Computed values

Formula; Space group; Functional; Result
USc2NbC4; #10; r2SCAN meta-GGA; "uranium 6d density of states at the Fermi energy per eV per uranium atom 0.15; uranium 5f density of states at the Fermi energy per eV per uranium atom 1.83; scandium 3d density of states at the Fermi energy per eV per scandium atom 0.35; niobium 4d density of states at the Fermi energy per eV per niobium atom 0.48; carbon 2p density of states at the Fermi energy per eV per carbon atom 0.12"
Sr2Cu4ZnGe3; P-4m2; r2SCAN meta-GGA; ΔEf -0.34 eV atom⁻¹
Yb2Co12P7; P-6; r2SCAN meta-GGA; "Co–P nearest-neighbor distance 2.12 Å; Yb–P nearest-neighbor distance 2.77 Å"
RbNa2Cu3As2; #166; r2SCAN meta-GGA; "electron density-of-states effective mass 0.29 m_e; CB effective density of states at room temperature 3.9e+18 cm^-3; gap to the next-higher conduction band 1.26 eV; effective mass (holes) 0.50 m_e; effective hole mass for density of states calculations 0.91 m_e; effective density of states at the valence band edge at room temperature 2.2e+19 cm^-3"
Pb2ZrTiO6; I4mm; r2SCAN meta-GGA; "Vzz(Ti) 0.074 ×10²¹ V/m²; asymmetry parameter η of the Ti EFG tensor 0.00; magnitude of e²qQ/h at the Ti site 0.443 MHz; highest Ti NQR frequency 0.095 MHz"
Mg2In; Immm; r2SCAN meta-GGA; "reflectance (λ = 450 nm) 87 %; reflectance (λ = 550 nm) 86 %; reflectance (λ = 633 nm) 84 %; reflectance (λ = 650 nm) 84 %"
Pd4CuAu4; #139; r2SCAN meta-GGA; "L* 81; a* (CIELAB colour) 1; CIELAB b* 6; CIELAB chroma C* 6"
Ca4N2Te; Cmcm; r2SCAN meta-GGA; "2p orbital population per N atom (occupied states) 4.9; DOS-weighted average of E − E_VBM over occupied N 2p states -0.66 eV; 5s orbital population per Te atom (occupied states) 1.8; DOS-weighted average of E − E_VBM over occupied Te 5s states -10.88 eV; 5p orbital population per Te atom (occupied states) 5.3; DOS-weighted average of E − E_VBM over occupied Te 5p states -2.53 eV"
FeCo6Ga; #187; r2SCAN meta-GGA; "spectral width of the indefinite-permittivity range 0.00 eV; mean imaginary dielectric constant ε₂ due to interband transitions at wavelengths of 800 to 2500 nm 52"
Sr5InAl8; #166; r2SCAN meta-GGA; "ωp 2.95 eV; rms band velocity at the Fermi level 4.14 ×10⁵ m/s; product of electrical resistivity ρ and carrier mean free path λ 25.2 ×10⁻¹⁶ Ω m²; minimum unscreened plasma frequency 1.88 eV; largest principal value of ωp 3.36 eV; electrical resistivity times electron mean free path (ρ·λ) for transport along the best axis 20.3 ×10⁻¹⁶ Ω m²"
Li4Fe2O5; #65; r²SCAN+U; volume per atom 9.2 A^3/atom
Zr6IrAl2; #189; r2SCAN meta-GGA; ΔEf -0.51 eV atom⁻¹
Ca8Mg2Au; #12; r2SCAN meta-GGA; "Ca–Au nearest-neighbor distance 2.93 Å; Ca–Mg nearest-neighbor distance 3.37 Å"
Y2MgFe2; #127; r2SCAN meta-GGA; "product of resistivity and electron mean free path along the least favourable axis 25.8 ×10⁻¹⁶ Ω m²; spin polarisation of the current 61 %"
Zr6PtAl2; #189; r2SCAN meta-GGA; "ωp 3.75 eV; rms band velocity at the Fermi level 3.42 ×10⁵ m/s; product of electrical resistivity ρ and carrier mean free path λ 13.2 ×10⁻¹⁶ Ω m²; minimum unscreened plasma frequency 2.28 eV; largest principal value of ωp 5.63 eV; electrical resistivity times electron mean free path (ρ·λ) for transport along the best axis 6.60 ×10⁻¹⁶ Ω m²"
Au6SnSb; #139; r2SCAN meta-GGA; "ε″ (interband, 3 eV) 12; ε″ (interband, 5 eV) 5.0"
Sr2BiZrO6; #14; r2SCAN meta-GGA; "ε″ (interband, 3 eV) 0.92; ε″ (interband, 5 eV) 1.5"
Hf4NbZn5; #123; r2SCAN meta-GGA; "Vzz(Nb) -0.76 ×10²¹ V/m²; asymmetry parameter η of the Nb EFG tensor 0.00; magnitude of e²qQ/h at the Nb site 5.87 MHz; highest Nb NQR frequency 0.978 MHz"
Tl2PbHfS4; C2/c; HSE06 hybrid DFT; calculated energy band gap 1.36 eV
Fe3Co5; #69; r2SCAN meta-GGA; net magnetization 2.27 Bohr magnetons per atom
Li3Pr2(BO3)3; P21/c; r²SCAN shifted to the HSE06 gap; "long-wavelength limit of the optical refractive index n∞ 1.77; high-frequency dielectric constant ε∞ 3.12; RI at 589 nm 1.79; double refraction at long wavelengths 0.071; Δn(589 nm) 0.075; constringence 58"
CrPd2Pt8; #12; r2SCAN meta-GGA; calculated E_gap with SO coupling 0.00 eV
Sr2YBiO6; #14; r2SCAN meta-GGA; "modulus of rigidity 68.5 GPa; Young's modulus 175 GPa; negative ratio of transverse to axial strain 0.28; theoretical density 6.37 g/cm^3; B 130 GPa; universal anisotropy 0.10"
YTi2Ge2; #139; r2SCAN meta-GGA; Fermi-level density of states 0.32 per eV per atom
Sr2MgTaO6; Fm-3m; r2SCAN meta-GGA; "5d orbital population per Ta atom (occupied states) 2.4; occupied Ta 5d band centre relative to EF -3.42 eV; 2p orbital population per O atom (occupied states) 5.1; occupied O 2p band centre relative to EF -1.89 eV"
Fr2H2Po; #15; r²SCAN+rVV10; "Vzz(Po) -1.54 ×10²¹ V/m²; asymmetry parameter η of the Po EFG tensor 0.23"
GdO(OH); #11; r2SCAN meta-GGA; volume per atom 11.6 A^3/atom
SrPd6Si6; Ibam; r2SCAN meta-GGA; ΔEf -0.63 eV atom⁻¹
Ba2Pd5In3; #72; r2SCAN meta-GGA; calculated energy band gap 0.00 eV
Sc4Pt3Sn; #166; r2SCAN meta-GGA; K0 127 GPa
InI2Br; #1; r²SCAN shifted to the HSE06 gap+SOC; "principal index of refraction at λ = 589 nm with vibration direction 54° from c 2.33; n(589 nm) at 25° from the a axis 2.40; n (λ = 589 nm, E at 36° to b) 2.41"
BaNiN3; #12; r²SCAN+SOC; r2SCAN band gap with spin-orbit coupling 0.61 eV